According to r2SCAN (VASP), S on Si's site at the quadruple Shockley stacking fault (4,4) on (0001) in SiC [P63mc] (4H polytype, Zhdanov notation read towards the Si face, charge state 0) (remark: not checked against measurements; a lower structure may be missing) has a segregation energy (on the site nearest the fault plane, negative if bound, from the bulk's cubic site) of -0.011 eV and a segregation energy (on the lowest site near the fault, negative if bound, from the bulk's cubic site) of -0.125 eV.
According to r2SCAN+rVV10, a C atom (in C4H4S; bonded to H and 2 C, and to Mo of the surface; C-C 1.43 Å, C-surface Mo 2.59 Å) of reacted thiophene (rearranged) on bare (110)-oriented molybdenum surface (surface coverage 0.89 nm⁻²) (remark: other products may be lower) has a bond length C-H of 1.09 Å and a height above the adsorbate-free surface's top heavy atom of 2.4 Å.
At the r2SCAN with semicore states level, an In atom (bonded to 5 O at 2.10 to 2.20 Å) in a-In-Ga-O (cation ratio In:Ga = 1:2) (pristine structure from quench run 1) (remark: such values missed their lab check, which had only other elements; a learned potential made the glass) shows a quadrupole coupling C_Q of ¹¹⁵In of 162 MHz.
At the PBEsol + Boltzmann transport with a constant mean free path level, face-centered cubic Li (r2SCAN-relaxed structure) (remark: not checked against measurements) shows a transverse orbital magnetoresistance Δρ/ρ (averaged over three axes, with field times mean free path at 100 T nm) of 0.031 %, a transverse orbital magnetoresistance Δρ/ρ (averaged over three axes, with field times mean free path at 1000 T nm) of 1.0 %, a longitudinal orbital magnetoresistance Δρ/ρ (averaged over three axes, with field times mean free path at 100 T nm) of 0.047 % and a longitudinal orbital magnetoresistance Δρ/ρ (averaged over three axes, with field times mean free path at 1000 T nm) of 1.4 %.
At the ωB97M-V//ωB97X-D3(BJ) level, the gas-phase dissociation Rh(allyl)(CO)2 → Rh(allyl)(CO) + CO (remark: not checked against measurements) shows a bond dissociation energy at 0 K of 1.78 eV.
According to DFT (PBEsol), a (100) superlattice of rutile TiO2 and ZrO2 (1 and 1 cation planes in turn, stress-free, space group Cmc21, the ideal rutile cell's axes) (remark: the same calculation in r2SCAN+rVV10 missed its lab check; the cell is polar, so this may be a frozen ferroelectric's response; undoped rutile TiO2 comes out much too soft) has a soft-mode frequency along a of 177 cm-1, a soft-mode frequency along b of 177 cm-1, a soft-mode frequency along c of 61 cm-1, a soft-mode share of the ionic permittivity along a of 0.35, a soft-mode share of the ionic permittivity along b of 0.35 and a soft-mode share of the ionic permittivity along c of 0.22.
At the r2SCAN+rVV10//PBE0-D3(BJ) level, the gas-phase reaction AlH2Cl → AlH + HCl (remark: the same calculation in ωB97M-V missed its lab check on main-group barriers; the saddle lies below the separated products) shows an activation enthalpy at 298 K (one step) of 282.6 kJ/mol.
At the PBEsol + non-self-consistent spin-orbit coupling on rescaled r2SCAN geometries level, a free-standing 1.16 nm thick (100) film of Ir [Fm-3m] (slab of 6 atomic layers, ordered O adlayer (6.7 atoms/nm²) on the top surface, 300 K, transport along [001]) (remark: not checked against measurements) shows a ballistic conductance per width of 17.2 G₀/nm, a ballistic conductance per cross-sectional area of 1.16 ×10¹⁵ S/m², a ratio to the bulk's ballistic conductance per area of 0.594, a ratio to the bulk's conductivity (at the same constant relaxation time) of 0.338 and a ratio to the clean film's ballistic conductance (along the same crystal direction) of 0.759.
According to ωB97M-V/C-PCM//B3LYP-D4, the aqueous-phase hydrolysis of the Ga-P linkage by water in the Ga(OH)2(H2O)-PH2 cluster representing GaP (4 extra explicit H2O, pure water, hydrolysis reaction) (remark: this method missed its lab check; the metal has fewer neighbors than in many solids, so may react far more easily than its film; the metal may hold too few waters; ωB97M-V's barriers on metals are below measured ones) has a Gibbs energy barrier at 25 °C (largest rise from the reactants or any minimum reached first) of 77.8 kJ/mol and a log10 of the Eyring rate per bond in s⁻¹ (25 °C, in pure water) of -0.8.
According to RPBE//rev-vdW-DF2, SiCl3F* → SiCl2F* + Cl* on the Si-terminated TaSi2(10-12) surface (remark: not checked against measurements) has a reaction energy (each species adsorbed separately) of -0.54 eV.
At the DFT (LDA) level, Hf0.5Zr0.5O2:Sr (Pca2₁, 3.12% cation-site substitution, 1.56% of O sites vacant for charge balance) (Zr16Hf15SrO63 SQS (one configuration), (001) film, in-plane strain 0% biaxial, single domain, long axis labelled 1, polarization axis labelled 3 with its sense taken from the fluorite parent) (remark: not checked against measurements) shows an elastic constant C44 of 88 GPa, an elastic constant C55 of 89 GPa and an elastic constant C66 of 122 GPa.
According to RPBE//r2SCAN+rVV10, the reaction NH2* + H* → NH* + H2(g) (elimination from an adsorbed fragment; the group's H leaves with the other site's H) at two neighbouring top atoms (Ga-NH2 and Ga-H) on GaN(0001) surface with spectator H adatoms away from the reaction site (3/4 ML H, 1.05 nm² supercell) (remark: not checked against measurements; the surface rearranged as it relaxed) has an activation barrier of 1.83 eV and a reverse barrier (from the adsorbed products) of 0.73 eV.
According to rev-vdW-DF2, an ordered monolayer of the thiol C8H18S (R-SH → RS* + H*, R = octyl, H* on a surface anion) on pristine (0001) face of the α polymorph of Al2O3 (coverage 2.56 molecules nm⁻², 1 per surface cell) has a number of gauche bonds in the tails of 0 per cell, a mean number of bonds to the surface of 1 per molecule and a bond length from the molecule's S to the surface's Al of 2.21 Å.
According to transition-state theory on optB88-vdW//r2SCAN+rVV10, C6H6 adsorbed on amorphous HfO2 with 6.7 OH per nm² (1.19 nm² cell) (remark: not checked against measurements; one patch of a glass that a learned potential made) has a Arrhenius activation energy of molecular desorption (250 °C) of 0.67 eV, a log10 of the rate constant of molecular desorption in s⁻¹ (150 °C) of 7.1, a log10 of the rate constant of molecular desorption in s⁻¹ (250 °C) of 8.6, a log10 of the rate constant of molecular desorption in s⁻¹ (350 °C) of 9.7 and a log10 of the rate constant of molecular desorption in s⁻¹ (450 °C) of 10.4.
According to DFT (r2SCAN), an O–O defect pair (ON–ON) in wurtzite AlN (energetically preferred configuration in each charge state) (remark: the pair may not be bound; not checked against measurements) has a lowest principal value of the elastic dipole (positive if it expands the crystal) (charge +2, Fermi level at the valence band top) of -7.6 eV, a middle principal value of the elastic dipole (positive if it expands the crystal) (charge +2, Fermi level at the valence band top) of -6.9 eV and a highest principal value of the elastic dipole (positive if it expands the crystal) (charge +2, Fermi level at the valence band top) of 9.6 eV.
At the HSE06 on r2SCAN+rVV10 geometries level, perovskite SrTiO3 with 1 Al for Ti and 1 F for O in 8 formula units (lowest arrangement found, stress-free, space group P1) (remark: not checked against measurements; its symmetry isn't settled) shows a computed band gap of 3.31 eV.
At the scalar-relativistic LDA level, a pair of neutral P and Xe atoms in vacuum (zero of energy at infinitely separated atoms, lowest electronic state obtained) (remark: not checked against measurements) shows an interaction energy (0.6 Å apart) of 878.6 eV, an interaction energy (0.7 Å apart) of 533.0 eV, an interaction energy (0.8 Å apart) of 336.0 eV, an interaction energy (0.9 Å apart) of 223.2 eV, an interaction energy (1 Å apart) of 153.7 eV and an interaction energy (1.1 Å apart) of 107.1 eV.
At the r2SCAN+rVV10//rev-vdW-DF2 level, the H adatom on acetylacetonate-covered Ru(10-15) (1.8 ligands nm⁻²) (1.69 nm² cell, acac: acetylacetonate) (remark: the same calculation in rev-vdW-DF2 missed its lab check on clean surfaces; the clean surface's cell may differ in width) shows a change in adsorption energy from the clean surface (positive if weaker) of 0.02 eV.
According to r2SCAN on r2SCAN+rVV10 geometries, an F atom (in F5Mo; bonded to Mo; 2.1 Å above the adsorbate-free surface's top heavy atom; one of 4 alike) of reacted MoF6 (split into F5H2MoN (with NH2 from the slab, with no bond to the surface) and F (on Si)) on β-Si3N4(0001) with 6.0 NH2 and 6.0 NH per nm² (coverage 0.67 per nm²) (remark: other products may be lower; less sure, as electrons probably drifted into a level that the hole pulls down) has a Bader charge of F (with the core hole, counting its charge) of 0.04 e and an adsorbate's gain of Bader electrons with the core hole (which overstates the charge transfer) of 0.32.
According to DFT (r2SCAN), Cr incorporated on the Ga sublattice (CrGa) in monoclinic Ga2O3 (at the 4i position with 6 O nearest neighbours at 2.00 Å on average) has a unpaired electrons (charge +2) of 1, a unpaired electrons (charge +1) of 2, a unpaired electrons (charge 0) of 3, a local moment on the Cr atom (charge +2, in its PAW sphere) of 1.27 μB, a local moment on the Cr atom (charge +1, in its PAW sphere) of 1.93 μB and a local moment on the Cr atom (charge 0, in its PAW sphere) of 2.65 μB.
According to r2SCAN+rVV10, the reaction C2H4(g) → C2H4* (addition to dangling bonds; one C atom bonds to each site) at the two atoms of one dimer (bare Ge and bare Ge) on Si(001)-(2×1):H surface, apart from the reacting sites (2.36 nm² supercell) (remark: not checked against measurements) has an adsorption energy before reaction (negative if bound) of -0.70 eV and a reaction energy (from the separated reactants to the product) of -1.60 eV.
At the r2SCAN-D4//ωB97X-D3(BJ) level, the gas-phase dissociative electron attachment e⁻ + AlHI → AlI⁻ + H (remark: not checked against measurements) shows a thermochemical threshold energy at 0 K of 1.16 eV.
According to ωB97M-V//PBE0-D3(BJ), the gas-phase reaction S(OMe)2 → S(OMe) + OMe (remark: not checked against measurements) has a bond dissociation enthalpy at 298 K of 264.2 kJ/mol, a Gibbs energy of reaction at 298 K and 1 bar of 213 kJ/mol, a Gibbs energy of reaction at 500 K and 1 bar of 177 kJ/mol and a Gibbs energy of reaction at 700 K and 1 bar of 142 kJ/mol.
According to ωB97M-V//ωB97X-D3(BJ), the unimolecular decomposition of the isolated, weakly bound RuBr2(CO)4⁻ complex to RuBr(CO)4⁻ and atomic Br (remark: not checked against measurements) has a dissociation energy at 0 K of 1.68 eV.